Computed values

With r²SCAN, we obtain for one absorbed water molecule (undissociated or split into a hydroxyl pair) in amorphous InGaZnO4 at a reduced mass density of 5.24 g/cm³ (at a site beside a void where it rests at charge 0 as two hydroxyls, with O bonded to In at 2.06 Å, In at 2.09 Å, and O bonded to Zn at 2.02 Å, In at 2.33 Å, In at 2.38 Å) (remark: a learned potential made the glass; not checked against measurements, and a related check on crystals missed; one site in one model) an energy as two hydroxyls less that as the whole molecule of -0.42 eV.